Calculated properties

optB88-vdW//PBE0-D3(BJ) gives the gas-phase reaction Al(N(CH3)2)2Cp → AlH(N(CH3)2)Cp + CH3NCH2 (remark: not checked against measurements) a heat of reaction, ΔH, at 298 K of 129.9 kJ mol⁻¹.